compound	space group	case	functional	result
ScPd₂Ga	P4/mmm	-	r2SCAN meta-GGA	density of states within about 0.2 eV of the Fermi level 0.473 states/eV per atom; mean Fermi velocity 5.611 10⁵ m/s; Drude plasma energy (mean over directions) 5.305 eV; Drude plasma energy (in the basal plane) 5.674 eV; Drude plasma energy (along c) 4.476 eV; resistivity times mean free path, ρλ (mean over directions) 11.01 10⁻¹⁶ Ω m²
HfMoCo₄	F-43m	-	PBEsol+SOC	density of states within about 0.2 eV of the Fermi level 1.643 states/eV per atom
LaNiCuGa	R3m	+3% uniaxial strain along [1-100], other dimensions held	DFT (PBEsol)	density of states within about 0.2 eV of the Fermi level 0.704 states/eV per atom; mean Fermi velocity 3.914 10⁵ m/s; energy relative to the unstrained cell 7.859 meV/atom; uniaxial stress, positive in tension 4.413 GPa
L12 AlCu₃	Pm-3m	at 3 GPa	HSE06 hybrid DFT	density of states within about 0.2 eV of the Fermi level 0.237 states/eV per atom; mean Fermi velocity 13.27 10⁵ m/s
PdCoIn₂	Fm-3m	-	HSE12s	density of states within about 0.2 eV of the Fermi level 0.193 states/eV per atom; spin polarisation near the Fermi level -5.88 %; largest spin moment on one atom 1.987 μB
TaWCo₆	P4/mmm	-	r2SCAN meta-GGA	density of states within about 0.2 eV of the Fermi level 0.821 states/eV per atom
IrCu₂Al	F-43m	-	MS-PBEl	density of states within about 0.2 eV of the Fermi level 0.346 states/eV per atom; mean Fermi velocity 7.274 10⁵ m/s
half-Heusler MgNiSb	-	-	DFT (PBEsol)	density of states within about 0.2 eV of the Fermi level 0.474 states/eV per atom; mean Fermi velocity 6.831 10⁵ m/s; Drude plasma energy (mean over directions) 5.917 eV; resistivity times mean free path, ρλ (mean over directions) 10.34 10⁻¹⁶ Ω m²
W₃VCN	Imm2	+3% biaxial strain in the (010) plane	rev-vdW-DF2	density of states within about 0.2 eV of the Fermi level 0.438 states/eV per atom
BaCaIr₂N₂	P-4m2	-	r²SCAN+SOC	density of states within about 0.2 eV of the Fermi level 0.307 states/eV per atom
VGaRu2	P4/mmm	-	DFT (PBEsol)	density of states within about 0.2 eV of the Fermi level 0.440 states/eV per atom; mean Fermi velocity 3.575 10⁵ m/s
PdAu₂Zn₂	R-3m	-1.5% biaxial strain in the (0001) plane, other dimensions held	r2SCAN meta-GGA	density of states within about 0.2 eV of the Fermi level 0.201 states/eV per atom; energy relative to the unstrained cell 8.325 meV/atom; mean in-plane stress, positive in tension -6.000 GPa
ZrSeTe	P6₃mc	-	rVV10	density of states within about 0.2 eV of the Fermi level 0.260 states/eV per atom
PdAgO₂	R-3m	-	DFT (PBEsol)	density of states within about 0.2 eV of the Fermi level 0.675 states/eV per atom; mean Fermi velocity 2.734 10⁵ m/s; Drude plasma energy (mean over directions) 3.927 eV; Drude plasma energy (in the basal plane) 4.214 eV; Drude plasma energy (along c) 3.280 eV; resistivity times mean free path, ρλ (mean over directions) 11.66 10⁻¹⁶ Ω m²
BaZn₂Si	R-3m	-	r2SCAN meta-GGA	density of states within about 0.2 eV of the Fermi level 0.569 states/eV per atom; mean Fermi velocity 5.225 10⁵ m/s; Drude plasma energy (mean over directions) 4.768 eV; Drude plasma energy (in the basal plane) 5.006 eV; Drude plasma energy (along c) 4.253 eV; resistivity times mean free path, ρλ (mean over directions) 13.64 10⁻¹⁶ Ω m²
Ag4Pd4Ge	I4/mmm	-	DFT (PBEsol)	density of states within about 0.2 eV of the Fermi level 0.398 states/eV per atom; shear modulus (Hill average) 41.20 GPa; Young's modulus (Hill average) 113.4 GPa; elastic constant C11 261.6 GPa; elastic constant C12 89.29 GPa; elastic constant C13 124.7 GPa
LaNi3Zn2	Cmmm	-	HSE06 hybrid DFT	density of states within about 0.2 eV of the Fermi level 0.470 states/eV per atom
TiVCo₂P₂	P-4m2	-	MS0	density of states within about 0.2 eV of the Fermi level 0.285 states/eV per atom; spin polarisation near the Fermi level 89.58 %; largest spin moment on one atom 1.114 μB
MnNiCu₂	I-4m2	-	r2SCAN meta-GGA	density of states within about 0.2 eV of the Fermi level 0.364 states/eV per atom; mean Fermi velocity 6.378 10⁵ m/s; spin polarisation near the Fermi level -13.50 %; largest spin moment on one atom 3.815 μB
Mo2AlRh	I4/mmm	-	r2SCAN meta-GGA	density of states within about 0.2 eV of the Fermi level 0.590 states/eV per atom; mean Fermi velocity 5.520 10⁵ m/s; Drude plasma energy (mean over directions) 6.278 eV; Drude plasma energy (in the basal plane) 6.549 eV; Drude plasma energy (along c) 5.698 eV; resistivity times mean free path, ρλ (mean over directions) 8.428 10⁻¹⁶ Ω m²
Zn₃Al	P6₃/mmc	-	PBEsol+SOC	density of states within about 0.2 eV of the Fermi level 0.291 states/eV per atom
Mo₂Si	I4/mcm	+1.8% shear strain between [100] and [001]	mBEEF	density of states within about 0.2 eV of the Fermi level 0.728 states/eV per atom; energy relative to the unstrained cell 2.144 meV/atom; shear stress 2.683 GPa
MgCu₃B	P6₃/mmc	-	DFT (PBEsol)	density of states within about 0.2 eV of the Fermi level 0.206 states/eV per atom; shear modulus (Hill average) 63.81 GPa; Young's modulus (Hill average) 164.7 GPa; elastic constant C11 203.6 GPa; elastic constant C12 98.25 GPa; elastic constant C13 92.94 GPa
MgScZr₂N	P4/mmm	on the lattice of MgScTi2N	optB88-vdW	density of states within about 0.2 eV of the Fermi level 0.455 states/eV per atom